First-principles data

* Y2ScAlO6 (P-6m2): MACE-MPA-0 (machine-learned potential) lowest ω_opt(Γ) (< 0 if imaginary) 100.4 1/cm
* α-Zr, under biaxial strain of -3% in the (10-10) plane: PET-OMat-S (machine-learned potential) lowest ω_opt(Γ) (< 0 if imaginary) 62.40 1/cm
* Y2Sc2GaN5 (Cm): PET-OMat-S (machine-learned potential) lowest ω_opt(Γ) (< 0 if imaginary) -172.9 1/cm
* HfNbN2 (P-6m2): SevenNet-0 (machine-learned potential) lowest ω_opt(Γ) (< 0 if imaginary) 113.3 1/cm
* ordered GaP0.4As0.4Sb0.2 (I-4m2): MACE-MPA-0 (machine-learned potential) lowest ω_opt(Γ) (< 0 if imaginary) 55.31 1/cm
* CdCuAl2 (P-3m1): DFT (PBE) lowest ω_opt(Γ) (< 0 if imaginary) 70.31 1/cm
* 2H-SnS2 (P-3m1), under biaxial strain of -1% in the (0001) plane: vdW-DF-cx lowest ω_opt(Γ) (< 0 if imaginary) 204.9 1/cm
* Mg6CdS7 (R-3m): MACE-MPA-0 (machine-learned potential) lowest ω_opt(Γ) (< 0 if imaginary) 50.58 1/cm
* CdI2-type SnSe2, uniaxial [11-20] strain of +0.5%: PBE+D3 lowest ω_opt(Γ) (< 0 if imaginary) 119.8 1/cm
* PtCoAl4 (I422): EAM (force field) (remark: doubtful: it relaxed to a cell whose proportions differ from the given one's by over 8%) lowest ω_opt(Γ) (< 0 if imaginary) 51.27 1/cm
* CaPbF4 (P4/mmm): DFT (PBE) lowest ω_opt(Γ) (< 0 if imaginary) 94.76 1/cm, mean high-frequency relative permittivity 2.803, n∞ (orientational average) 1.674, Δn (ne − no) -0.018
* RuNi3Si4 (Pm): PET-OMat-S (machine-learned potential) lowest ω_opt(Γ) (< 0 if imaginary) 137.9 1/cm
* TiPtSi (F222): SevenNet-l3i5 (machine-learned potential) lowest ω_opt(Γ) (< 0 if imaginary) 18.75 1/cm
* rutile SnO2, uniaxial [100] strain of -0.75%: DFT (PBEsol) (remark: doubtful) lowest ω_opt(Γ) (< 0 if imaginary) 102.9 1/cm
* MgSe (P63mc), in the MgS lattice: MACE-MPA-0+D3(BJ) (machine-learned potential) lowest ω_opt(Γ) (< 0 if imaginary) 17.40 1/cm
* Cs2AgAlF6 (Fm-3m): DFT (PBEsol) lowest ω_opt(Γ) (< 0 if imaginary) 74.91 1/cm, mean high-frequency relative permittivity 2.593, n∞ (orientational average) 1.610, Δn (ne − no) 0.000
* GeSi11 (C2): Tersoff (force field) lowest ω_opt(Γ) (< 0 if imaginary) 167.2 1/cm
* LaH2F (P6/mmm), uniaxial [11-20] strain of +1.6%: DFT (PBEsol) lowest ω_opt(Γ) (< 0 if imaginary) 47.10 1/cm
* Ga2PSb (P-4m2), on the lattice of Ga2AsSb: optB88-vdW lowest ω_opt(Γ) (< 0 if imaginary) 73.56 1/cm
* MnCo2NiB2 (Cm): PET-OMat-S (machine-learned potential) lowest ω_opt(Γ) (< 0 if imaginary) 116.0 1/cm
* orthorhombic perovskite BaTiO3, at p = 10 GPa: DFT (PBEsol) (remark: doubtful) lowest ω_opt(Γ) (< 0 if imaginary) 52.60 1/cm
* Rb5Cd2As3 (I4/mmm): PET-OMat-S (machine-learned potential) lowest ω_opt(Γ) (< 0 if imaginary) 32.44 1/cm
* ordered Ba0.5Sr0.5ZrO3 (Imm2): MACE-MPA-0+D3(BJ) (machine-learned potential) lowest ω_opt(Γ) (< 0 if imaginary) -34.52 1/cm
* WVN2 (Imm2): PET-OMat-S (machine-learned potential) lowest ω_opt(Γ) (< 0 if imaginary) 252.4 1/cm
* Ge2InTaO6 (P4/mmm): MACE-MPA-0 (machine-learned potential) lowest ω_opt(Γ) (< 0 if imaginary) -292.4 1/cm
* CdTe, ε = -4.5% along [111], all other strain components zero: Stillinger-Weber (force field) lowest ω_opt(Γ) (< 0 if imaginary) 174.7 1/cm
* YAgTe2 (P-421m), uniaxial [110] strain of -1%: DFT (PBEsol) lowest ω_opt(Γ) (< 0 if imaginary) 45.25 1/cm
* ordered Al0.75In0.25P (P-43m), uniaxial [001] strain of -0.5%: GFN1-xTB (tight binding) lowest ω_opt(Γ) (< 0 if imaginary) 78.21 1/cm
* Pb2CGe (Cm): PET-MAD-S 1.6 (machine-learned potential) lowest ω_opt(Γ) (< 0 if imaginary) 24.79 1/cm
* TaW2 (Fmmm), under biaxial strain of -1.2% in the (001) plane: MACE-MPA-0 (machine-learned potential) lowest ω_opt(Γ) (< 0 if imaginary) 116.5 1/cm
* Hf2AgCd (P4mm): DFT (PBEsol) lowest ω_opt(Γ) (< 0 if imaginary) 91.11 1/cm
* 2H-SiC (P63mc): non-SCC DFTB (tight binding) lowest ω_opt(Γ) (< 0 if imaginary) 273.9 1/cm